Simulation summary

With r2SCAN, we obtain for MnCo3Ge2 in P-3m1 a plasma energy ħω_p of 4.50 eV, an RMS Fermi velocity of 5.53 ×10⁵ m/s, a λ × ρ_0 of 14.3 ×10⁻¹⁶ Ω m², an ω_p,min of 3.98 eV, a largest intraband plasma frequency of 4.74 eV and a resistivity–mean free path product along the best axis of 12.7 ×10⁻¹⁶ Ω m².
With r2SCAN, we obtain for K2PbCuF8 in P-1 a distance to the convex hull of 56 meV/atom, a cohesive energy of the solid of 3.66 eV atom⁻¹, a ρ_calc of 4.06 g/cc and a formation energy with SOC of -2.348 eV atom⁻¹.
With r2SCAN, we obtain for Y2PdPt4Si3 in P-4m2 a (ρλ)_max (worst transport axis) of 41.6 ×10⁻¹⁶ Ω m².
Calculations on K₂HoBiS₄ in P2/m, monoclinic with r2SCAN+rVV10 yield a shortest Ho–S distance of 2.75 angstrom, a shortest Bi–S distance of 2.83 angstrom and a shortest K–S distance of 3.13 angstrom.
With r2SCAN+rVV10, we obtain for thallium tetrathiophosphate (Tl₃PS₄) in Pnma, orthorhombic a formation energy of -0.51 eV atom⁻¹.
With r2SCAN, we obtain for ZrTi₄Ru in C2/m, monoclinic a plasma energy ħω_p of 2.81 eV, an RMS Fermi velocity of 2.40 ×10⁵ m/s, a λ × ρ_0 of 17.1 ×10⁻¹⁶ Ω m², an ω_p,min of 2.45 eV, a largest intraband plasma frequency of 3.09 eV and a resistivity–mean free path product along the best axis of 13.9 ×10⁻¹⁶ Ω m².
Calculations on CrN in P-6m2 with r2SCAN yield a mean atomic spin moment of chromium including its induced spin density of 1.73 Bohr magnetons.
Calculations on NbWMo in Fmm2, orthorhombic with r2SCAN yield a formation energy of -0.06 eV atom⁻¹.
Calculations on CaPdGa₄ in Cmcm, orthorhombic with r2SCAN yield a 3d-projected local density of states at the Fermi level per eV per calcium atom of 0.27, a 4d-projected local density of states at the Fermi level per eV per palladium atom of 0.17, a 4s-projected local density of states at the Fermi level per eV per gallium atom of 0.059 and a 4p-projected local density of states at the Fermi level per eV per gallium atom of 0.27.
With r2SCAN, we obtain for Y₂CoAgC in P4/mmm, tetragonal a V_zz at the Ag nucleus of -2.10 ×10²¹ V/m², an Ag-site field-gradient asymmetry parameter of 0.00, a V_zz at the C nucleus of -2.68 ×10²¹ V/m² and a C-site field-gradient asymmetry parameter of 0.00.
With r2SCAN+rVV10, we obtain for Y₆Bi₅Sb in C2/m, monoclinic a plasma energy ħω_p of 2.18 eV, an RMS Fermi velocity of 6.96 ×10⁵ m/s, a λ × ρ_0 of 74.0 ×10⁻¹⁶ Ω m², an ω_p,min of 2.17 eV, a largest intraband plasma frequency of 2.19 eV and a resistivity–mean free path product along the best axis of 72.7 ×10⁻¹⁶ Ω m².
Calculations on PdPtBi in C2/m, monoclinic with r2SCAN yield a plasma energy ħω_p of 4.77 eV, an RMS Fermi velocity of 6.35 ×10⁵ m/s, a λ × ρ_0 of 14.4 ×10⁻¹⁶ Ω m², an ω_p,min of 3.85 eV, a largest intraband plasma frequency of 5.40 eV and a resistivity–mean free path product along the best axis of 11.5 ×10⁻¹⁶ Ω m².